compound & symmetry & system & theory & remark & result & measured \\
\hline
Mn$_{2}$Al$_{5}$ & P4/mbm & - & GGA-PBE & - & density of states N(E) averaged over approximately E$_{F}$ ± 0.4 eV 0.497 states/eV per atom; spin polarisation of the electronic states near the Fermi level -23.33 %; largest atomic spin magnetic moment 1.988 Bohr magnetons & - \\
Mg$_{4}$PBr$_{5}$(10-10) surface & P-62m & film 13.6 angstroms in thickness & GGA-PBE & - & electron affinity χ 3.42 eV & - \\
Sb$_{2}$TeS$_{2}$ & - & ultrathin sheet & HSE06+D3(BJ) & doubtful: it includes the strain energy of another functional's geometry & alloy formation energy referenced to the corresponding Sb$_{2}$Te$_{3}$ and Sb$_{2}$S$_{3}$ sheets 28.44 meV/atom & - \\
ordered Ta$_{0.5}$Nb$_{1.5}$VN$_{3}$ & P-62m & - & GGA-PBE & - & heat of formation -1.14 eV per atom & - \\
Zn$_{2}$CdHg$_{3}$S$_{3}$Te$_{3}$ & Cm & - & GGA-PBEsol & - & mean atomic volume 27.5 Å3/atom & - \\
Sr$_{2}$TlAsI$_{2}$ & P-6m2 & neutral antisite arsenic on the thallium sublattice, +0.75% biaxial strain in the (0001) plane of the ordered structure, 24-atom supercell & HSE & doubtful: the moment doesn't fit the electron count, so bands are partly filled on this k-mesh & calculated widest band gap in the vicinity of the Fermi level 0.886 eV; calculated energy of the lowest unoccupied state relative to the highest occupied state 0.000 eV; total magnetic moment per cell 3 Bohr magnetons; largest atomic spin magnetic moment 1.203 Bohr magnetons & - \\
In4Se3S & - & sheet & PBE0@PBE & doubtful & IP 6.79 eV & - \\
Cu$_{3}$In$_{2}$AlO$_{6}$ & C2/m & - & r2SCAN+D3(BJ) & - & calculated widest band gap in the vicinity of the Fermi level 0.826 eV; calculated energy of the lowest unoccupied state relative to the highest occupied state 0.826 eV & - \\
KLiMnO$_{2}$ & C2/m & neutral vacancy on the oxygen sublattice (5-fold site), supercell of 30 atoms & RPBE & - & largest atomic spin magnetic moment 4.474 Bohr magnetons & - \\
Sc6InSnC2 & Fm-3m & - & GGA-PBE & - & heat of formation -0.77 eV per atom & - \\
Mg$_{3}$Zn$_{2}$CdTe$_{6}$(10-10) surface & P31m & film 13.4 angstroms in thickness & GGA-PBEsol & - & IP 5.58 eV & - \\
BaZrO$_{3}$ & Cmmm & +1.2% biaxial strain in the (110) plane & LAK & - & calculated widest band gap in the vicinity of the Fermi level 3.642 eV; calculated energy of the lowest unoccupied state relative to the highest occupied state 3.642 eV & unstrained BaZrO3 (cubic perovskite, Pm-3m): band gap 5.33 eV \\
BiSbTe$_{3}$ & - & neutral vacancy on the tellurium sublattice (next to 2 Bi and 1 Sb) in a sheet, supercell of 20 atoms & LDA & doubtful & IP 4.95 eV & - \\
ordered Mg$_{0.5}$Cd$_{0.5}$S$_{0.5}$Se$_{0.5}$ & P3m1 & - & SevenNet-0 (machine-learned potential) & - & mean atomic volume 26.5 Å3/atom & - \\
ordered RuGe$_{0.25}$Si$_{0.75}$ & R3 & neutral vacancy on the germanium sublattice, supercell of 32 atoms & GGA-PBE & - & average outward movement of the atoms coordinating the defect site -0.067 angstrom; largest atomic shift in the host crystal 0.135 angstrom & - \\
TaTi3Si4 & Pmmm & As substituting for Si (site 2 of 2), 25% As & LAK & - & density of states N(E) averaged over approximately E$_{F}$ ± 0.4 eV 0.481 states/eV per atom & - \\
SnReS$_{4}$ & P-6m2 & bromine-on-sulfur substitution (next to 3 Re), 1 out of 16 & MACE-MPA-0 (machine-learned potential) & doubtful: it includes the strain energy of another functional's geometry & energy of substitution 0.32 eV & - \\
NaBiS$_{2}$(11-20) surface & R-3m & film 6.0 angstroms in thickness & WC & - & electron affinity χ 4.00 eV & - \\
Pd$_{2}$Si & Fm-3m & gold-on-palladium substitution, 1 out of 16 & revTPSS & - & energy of substitution 1.17 eV & - \\
SnSb$_{2}$S$_{2}$Te$_{2}$(10-11) surface & R-3m & film 10.6 angstroms in thickness & LDA & doubtful & work function φ 4.63 eV & - \\
Ga$_{2}$BiSe$_{4}$ & P4/nnc & - & GGA-PBEsol & - & heat of formation -0.52 eV per atom & - \\
GeSiCSn & R3m & neutral Sn vacancy, 28-atom cell & GGA-PBE & - & average outward movement of the atoms coordinating the defect site 0.423 angstrom; largest atomic shift in the host crystal 0.425 angstrom & - \\
HfZr$_{2}$CN$_{2}$ & P3m1 & neutral vacancy on the hafnium sublattice, 24-atom supercell, referenced to the pure elements & PET-MAD-S 1.6 (machine-learned potential) & - & formation energy 5.26 eV & - \\
bcc Fe(110) surface & - & film 7.9 angstroms in thickness & r²SCAN & doubtful: it includes the strain energy of another functional's geometry & surface energy per unit area 2.45 J m⁻² & Fe (Im-3m): mean surface energy 1.95 J/m² (in ultra high vacuum or helium) \\